First-principles data

Q: What does HSE06 give for ordered ZnI1.5Cl0.5 in P2221?
A: The theoretical E_gap is 4.23 eV.

Task: estimate the HSE06 result for Ce3ThN4Te2 in P4mm.
Answer: theoretical E_gap 1.48 eV